Formula  Symmetry  Case  Method  Remark  Result
MoSiC2  P1  neutral Si vacancy (site 1 of 3), 24-atom cell, from the pure elements  DFT-PBEsol  doubtful: it relaxed to a cell whose proportions differ from the given one's by over 8%  formation enthalpy 5.2 eV
trigonal As₂LaLi₃(101̄0) slab  #164  14.9 Å thick film  DFT-HSE06  -  nearest-neighbor distance averaged over all atoms 2.617 Å; separation of the film's two opposite outermost atomic planes 13.79 Å; shortest interatomic distance 2.385 Å
CuRh₃Ti₂  -  (101̄0) thin film, approximately 7 Å thick, {211} in cubic notation  HSEsol  -  calculated bandgap energy 0.0 eV
orthorhombic AgAl₂SiSr  #44  -  r2SCAN+SOC  -  average volume per atom 21 A^3/atom
tetragonal CoNi₄Pd₃(100) slab  #139  3.7 Å thick film  EAM (force field)  -  surface energy σ 1.7 J/m^2
cubic Ge₂Mn₁₂SiSn  #202  -  DFT-HSE06  -  density of states within about 0.4 eV of the Fermi energy 0.402 states/eV per atom; spin polarization near the Fermi level -39.18 %; maximum site-projected spin moment 3.983 μB
L11 PtCu  R-3m  Cd substituting for Pt, 6.25% Cd  DFT-HSE06  -  density of states within about 0.4 eV of the Fermi energy 0.350 states/eV per atom
PtTeY₂  -  (112̄0) thin film, film thickness ~12 Å, plane indexed on the ordered lattice, Pd replacing the outermost Pt atoms  DFT-HSE06  doubtful: the average over energy may be far from the value at the Fermi level itself, and can even change the other way  density of states within about 0.2 eV of the Fermi energy 0.262 states/eV per atom
orthorhombic CsH₄Pd₂Rb₃  #38  -  DFT (LDA)  -  formation energy per atom -0.3 eV/atom
SrCrO4  I41/a  V substituting for Cr, 12.5% V  DFT-r2SCAN  -  total spin magnetic moment of the cell 1 μB; maximum site-projected spin moment 0.209 μB
monoclinic RhRu₅Ta₆  #12  -  DFT-PBEsol  -  density of states within about 0.4 eV of the Fermi energy 0.633 states/eV per atom
FeAl3Si2  Pbcn  Zn substituting for Al (10-fold site), 1 in 12  DFT-r2SCAN  -  density of states within about 0.4 eV of the Fermi energy 0.254 states/eV per atom
monoclinic BiGeSbTe₄  #3  neutral antisite Bi on the Te sublattice (next to 1 Bi, 1 Ge and 2 Sb), 28-atom supercell, referenced to the pure elements  DFT-PBEsol  -  formation enthalpy 0.5 eV
tetragonal AsCaHMn(100) slab  #129  7.6 Å thick film  DFT-PBEsol  -  density of states within about 0.2 eV of the Fermi energy 0.561 states/eV per atom; spin polarization near the Fermi level -34.85 %; maximum site-projected spin moment 2.821 μB
orthorhombic Ge₆MoZr₂  #21  neutral Mo vacancy, 36-atom supercell, referenced to the pure elements  PET-MAD-S 1.6 (machine-learned potential)  -  formation enthalpy 2.0 eV
tetragonal Ru₃Ti₄W  #123  -  TASK  -  density of states within about 0.2 eV of the Fermi energy 0.463 states/eV per atom
NiSnBi  -  (11-20) film, about 8 Å thick (on the ordered crystal's own axes), with Pb for the outermost Sn  vdW-DF-cx  -  calculated bandgap energy 0.0 eV
monoclinic Co₂IrMn₃Si₆  #12  -  DFT-HSE06  -  incompressibility 261 GPa
tetragonal Ir₄La₂Si₃V  #115  Ge-for-Si substitution (5-fold site), substitution level 1/9  DFT-r2SCAN  -  substitution energy E_sub 0.7 eV
tetragonal CuGa₃Gd(100) slab  #107  4.1 Å thick film  DFT-HSE06  -  spin polarization near the Fermi level -22.38 %; maximum site-projected spin moment 7.146 μB
Sn5BiSb4  I4/mmm  -  PET-OMat-S (machine-learned potential)  -  single-crystal elastic constant C44 9.44 GPa; VRH Poisson's ratio 0.319; polycrystalline P-wave velocity 3.314 km/s; transverse elastic wave velocity in the polycrystal 1.710 km/s; Debye temperature derived from elastic moduli 183.3 K
tetragonal Co₂B (dicobalt boride)  #140  Sc-for-Co substitution, substitution level 1/16  DFT-PBEsol  -  density of states within about 0.4 eV of the Fermi energy 0.982 states/eV per atom; spin polarization near the Fermi level -40.58 %; total spin magnetic moment of the cell 11.51 μB; maximum site-projected spin moment 1.305 μB
orthorhombic BaO₄Pb₂Sr  #65  -  r2SCAN+rVV10  doubtful  average electron effective mass 0.16 m_e
Rb2ZrBr5Cl  I4mm  -  DFT-r2SCAN  -  mixing enthalpy with respect to Fm3̄m Rb₂ZrBr₆ and Fm3̄m Rb₂ZrCl₆ 1.896 meV per atom
tetragonal Ag₂GeHgSe₄(100) slab  #121  14.7 Å thick film  vdW-DF-C09  -  ionization potential 5.7 eV
tetragonal Si₂Ti₂Zr  #127  -  SG4  -  density of states within about 0.4 eV of the Fermi energy 0.710 states/eV per atom; mixing enthalpy with respect to P4/mbm Ti₃Si₂ and P4/mbm Zr₃Si₂ 54.62 meV per atom
rhombohedral O₁₂Y₆Zr  #148  neutral Y vacancy, 38-atom supercell  HISS  -  density of states within about 0.4 eV of the Fermi energy 0.452 states/eV per atom
orthorhombic Pt₂W(001) slab  #63  6.8 Å thick film  DFT-HSE06  -  density of states within about 0.2 eV of the Fermi energy 0.414 states/eV per atom
orthorhombic ordered Hf₀.₅Zr₁.₅N(010) slab  #38  15.2 Å thick film  DFT-HSE06  -  work function Φ 3.3 eV
orthorhombic ordered PbS₀.₄Se₀.₆  #71  -  HSEsol  -  calculated bandgap energy 0.7 eV
orthorhombic ordered Sn₀.₁₂₅Ge₀.₆₂₅Si₀.₂₅  #25  Sb-for-Sn substitution, substitution level 1/4  DFT-HSE06  -  substitution energy E_sub 0.9 eV
NbFe8Al3  P3m1  neutral Fe vacancy (site 4 of 4), 36-atom cell  MS-B86bl  -  density of states within about 0.4 eV of the Fermi energy 0.748 states/eV per atom; spin polarization near the Fermi level -9.73 %; total spin magnetic moment of the cell 44.5 μB; maximum site-projected spin moment 2.489 μB